Computed values

compound & case & method & remark & result \\
\hline
Br/Si(001)-(2×1) & neutral N atom on Si's site, cell cross-section 2.36 nm² parallel to the surface & r2SCAN+rVV10 & this method missed its lab check; includes a rearrangement of the surface; other bonds change too; the dopant has lost some of that site's bonds & ΔE_seg (L9 → L1, surface layer), <0 favourable -0.77 eV \\
H-passivated Si(001)-2×1 & neutral Al atom on Si's site, calculated in a cell of 2.36 square nanometers & rev-vdW-DF2//r2SCAN+rVV10 & r2SCAN+rVV10 missed its lab check; a state is metallic, and so sensitive to the k-mesh & segregation energy from the ninth atomic layer to the top atomic layer (negative if favourable) -0.09 eV; E(layer 2) − E(layer 9), negative if favorable 0.00 eV; segregation energy from the ninth atomic layer to the third atomic layer (between the dimer rows), negative if favorable -0.23 eV; E_seg from layer 9 to layer 3 under a dimer row, negative if favourable 0.21 eV; segregation energy, ninth to fourth atomic layer between the dimer rows, negative values favorable -0.11 eV; segregation energy, ninth to fourth atomic layer beneath a dimer row, negative values favorable 0.18 eV \\